With DFT-HSE06, we obtain for a C vacancy with 2 N in place of 2 Si beside it near the interface of SiO2 on the polar faces of 4H-SiC (3.8 Å into the 4H-SiC from interface 1, the Si face, (0001), of 4H-SiC against SiO2) (remark: one site in one model; this method missed its lab check) an A_iso(29Si) of the atom with the highest spin population, q = +1 of -258.8 MHz.
With DFT-HSE06, we obtain for a missing silicon atom near the interface of pseudomorphic Si0.5Ge0.5 on Si(001) (4.8 Å into the Si from interface 1, at a site bonded to 4 Si) (remark: one site in one model; this method missed its lab check) an A_iso(29Si) of the atom with the highest spin population, q = -1 of -303.7 MHz.
Calculations on an O vacancy near the interface of HfO2/SiO2 on Si(001) (model 2) (2.8 Å into the amorphous SiO2 from interface 3, the second interface of SiO2 with HfO2, at a site bonded to 2 Si) with DFT-HSE06 (remark: one site in one model; the carrier is trapped on other atoms nearby; its rebonding leaves an atom further out short of a bond; the defect moves or rebonds away from this site; this method missed its lab check) yield an A_iso(29Si) of the atom with the highest spin population, q = +1 of -252.1 MHz.
Calculations on a Si vacancy with added H near the interface of Si4O5N2 on Si(001) (3.4 Å into the Si from interface 1) with DFT-HSE06 (remark: one site in one model; this method missed its lab check) yield an A_iso(29Si) of the atom with the highest spin population, q = -2 of -697.3 MHz.
Calculations on interstitial H near the Si(001)/Al2O3 interface (0.1 Å into the Si from interface 1, the upper (001) face of Si against Al2O3, bonded to 1 O at charge +1, bonded to 1 Si at charge -1) with DFT-HSE06 (remark: one site in one model; this method missed its lab check) yield an A_iso(29Si) of the atom with the highest spin population, q = 0 of -170.4 MHz.
With DFT-HSE06, we obtain for a Si vacancy with added 3 H near the interface of Si3N4 on Si(001) (3.8 Å into the Si from interface 1) (remark: one site in one model; this method missed its lab check) an A_iso(29Si) of the atom with the highest spin population, q = 0 of -280.0 MHz.
Calculations on a Si vacancy near the interface of SiO2 on Si(111) (7.8 Å into the Si from interface 2, at a site bonded to 4 Si) with DFT-HSE06 (remark: one site in one model; this method missed its lab check) yield an A_iso(29Si) of the atom with the highest spin population, q = -1 of -356.9 MHz.